compound; case; theory; remark; isotropic ²⁷Al hyperfine coupling a [MHz]; axial ²⁷Al hyperfine coupling b (A∥ = a + 2b) [MHz]
AlN; v_Al-Zr_Al associate, charge -1, spin 1/2, about C1 symmetry, nucleus: Al with 4 N at 1.88 to 1.90 Å, 4.6 Å from the atom with the most spin; r2SCAN on HSE06 geometries; the isotropic part lacks core polarization; 6.19; 1.20